Q: What does TASK give for substitutional gallium (Ga_Hf) near the interface in an amorphous HfO2-on-In3GaZn2O8 stack, both layers amorphous (layer: amorphous HfO2, distance from interface 2: 1.2 Å, bonded atoms: 6 O) (remark: one site in one model; a metastable level in HSE06; involves a charge at which the stack's own anions bond to each other; the same calculation in HSE06 missed its lab check)?
A: The E(+1/0) − EV, with EV of amorphous In3GaZn2O8 is 0.67 eV.